Simulation summary

formula, symmetry, case, functional, result
Al2LaCsGe2, No. 25, (001)-plane biaxial strain: -1.2%, GGA-PBE, largest Al–ligand distance in the first coordination shell 2.785 Å; out-of-plane strain ε⊥ for the (001) orientation 0.860 %
Al2GaInAs2Sb2, No. 6, (001)-plane biaxial strain: -1.2%, r²SCAN, largest Al–ligand distance in the first coordination shell 2.644 Å; out-of-plane strain ε⊥ for the (001) orientation 0.633 %
GaAlAs2, Cm, +0.8% uniaxial strain along [100], GGA-PBEsol, largest Al–ligand distance in the first coordination shell 2.470 Å; average transverse strain -0.173 %
Al3Ga3N5P, No. 8, (001)-plane biaxial strain: +3%, GGA-PBEsol, largest Al–ligand distance in the first coordination shell 1.951 Å; out-of-plane strain ε⊥ for the (001) orientation -2.421 %
Co2AlBi, P21, +1% uniaxial strain along [010], GGA-PBE, largest Al–ligand distance in the first coordination shell 2.802 Å; average transverse strain -0.358 %
AlB3N4, No. 44, pressurized to 1.5 GPa, PBE+D3(BJ), largest Al–ligand distance in the first coordination shell 1.697 Å; relative volume change -4.178 %
Al3GaAu2, No. 47, pressurized to 6 GPa, GGA-PBE, largest Al–ligand distance in the first coordination shell 2.746 Å; relative volume change -6.387 %
RuCoCu4Al6, P2/m, at 6 GPa, GGA-PBEsol, largest Al–ligand distance in the first coordination shell 3.093 Å; relative volume change -4.024 %
Al3InPAs3, No. 6, -0.8% [001] uniaxial strain, GGA-PBEsol, largest Al–ligand distance in the first coordination shell 2.480 Å; average transverse strain 0.217 %
AlIn3P3As, No. 38, pressurized to 2 GPa, GGA-PBE, largest Al–ligand distance in the first coordination shell 2.689 Å; relative volume change -2.553 %
Al2TaTi, No. 38, (010)-plane biaxial strain: -1%, GGA-PBEsol, largest Al–ligand distance in the first coordination shell 2.868 Å; out-of-plane strain ε⊥ for the (010) orientation 0.561 %
La2YAl3O9, Cmmm, +0.8% biaxial strain in the (001) plane, GGA-PBEsol, largest Al–ligand distance in the first coordination shell 1.902 Å; out-of-plane strain ε⊥ for the (001) orientation -0.545 %
Mg3Al2N4, C2/c, +3% biaxial strain in the (100) plane, GGA-PBE, largest Al–ligand distance in the first coordination shell 1.956 Å; out-of-plane strain ε⊥ for the (100) orientation -3.185 %
AlB2N3, No. 8, pressurized to 2 GPa, rev-vdW-DF2, largest Al–ligand distance in the first coordination shell 1.983 Å; relative volume change -2.599 %
ZrAl2SrO6, No. 44, (001)-plane biaxial strain: +0.8%, GGA-PBE, largest Al–ligand distance in the first coordination shell 2.093 Å; out-of-plane strain ε⊥ for the (001) orientation -0.435 %
TaNbAl6, Cmmm, -1.5% biaxial strain in the (010) plane, GGA-PBEsol, largest Al–ligand distance in the first coordination shell 2.856 Å; out-of-plane strain ε⊥ for the (010) orientation 0.554 %